Within r²SCAN+rVV10, C28H32O4S2 (space group P-1) is found to have a me* (12° from [100]) of 2.3 m_0 and a conduction-band effective mass 12° off the ac-plane normal of 11 m_0.